Computed values

With PBEsol, we obtain for a neutral Ca-on-Pt antisite defect in hexagonal calcium platinum boride CaPt3B [P-6m2] (30-atom cell) a DOS near E_F (about ±0.4 eV) of 0.315 states/eV per atom.
Calculations on a (001) slab of tetragonal yttrium palladium antimonide YPd4Sb2 [P42/mnm] (10.8 Å film) with rMS-RPBEl (remark: doubtful: it includes the strain energy of another functional's geometry) yield a surface energy γ of 1.16 J/m².
Calculations on the (101) surface of CaCu4Zn2 [I4/mmm] (3.9 Å film) with WC (remark: doubtful) yield a vacuum work function of 4.04 eV.
With r2SCAN, we obtain for a neutral Fe vacancy (site 1 of 5) in SrFe12O19 [P63/mmc] (64-atom cell) an average outward breathing displacement of the defect's nearest neighbours of 0.098 Å and a largest host-atom relaxation distance of 0.213 Å.
Calculations on a (10-10) slab of hexagonal Laves phase TaV2 (13.1 Å film) with PBEsol yield a DOS near E_F (about ±0.2 eV) of 1.039 states/eV per atom.
Calculations on a neutral Pd-site vacancy (site 1 of 5) in tetragonal intermetallic ScPd14Ag [P4/mmm] (32-atom cell) with HSE06 yield a DOS near E_F (about ±0.4 eV) of 0.782 states/eV per atom.
Calculations on a neutral Pt-site vacancy in orthorhombic rhodium platinum boride RhPt2B [Pmmn] (32-atom cell, from the pure elements) with r2SCAN+SOC (remark: doubtful: it includes the strain energy of another functional's geometry) yield a ΔE_f of 1.23 eV.
Calculations on C substituting for Se in PdSe2 [Pa-3] (1 in 16) with BEEF-vdW yield a DOS near E_F (about ±0.4 eV) of 0.571 states/eV per atom.
Calculations on an Al-on-B substitution in tetragonal SrCu2B2O6 [I4/mcm] (1 in 8) with PBEsol (remark: not the ground state) yield a max. atomic spin moment m_s of 0.616 Bohr magnetons.
Calculations on a two-dimensional crystal of tetragonal titanium telluride Ti3Te2 [I4/mmm] (2 layers) with rVV10 yield a vacuum work function of 4.25 eV.
With PBEsol+DMFT, we obtain for rhombohedral intermetallic TiZn6 [R-3m] a long-time d-shell moment in the paramagnet (maximum over sites) of 0.327 Bohr magnetons, a maximum instantaneous local moment of a d shell of 1.817 Bohr magnetons and a quasiparticle mass enhancement of 1.191.
With r2SCAN, we obtain for orthorhombic intermetallic Ag2InGa2Sn3 [C222] a calculated band-gap energy of 0.00 eV.
With LDA, we obtain for a neutral Y vacancy (site 2 of 3) in Y5ZrSb6 [C2/m] (36-atom cell, from the pure elements) (remark: doubtful: it includes the strain energy of another functional's geometry) a ΔE_f of 4.14 eV.
With rVV10, we obtain for Te substituting for Se (site 8 of 8) in TaW2MoSe8 [Cm] (12.5% Te) a DOS near E_F (about ±0.4 eV) of 0.301 states/eV per atom.
With rev-vdW-DF2, we obtain for a sheet of Zr2TaS6 (remark: doubtful) a DOS near E_F (about ±0.4 eV) of 0.418 states/eV per atom.
With OFR2, we obtain for a neutral Ag-site vacancy (14-fold site) in rhombohedral magnesium silver germanide Mg4Ag3Ge [R-3m] (32-atom cell) a DOS near E_F (about ±0.4 eV) of 0.283 states/eV per atom.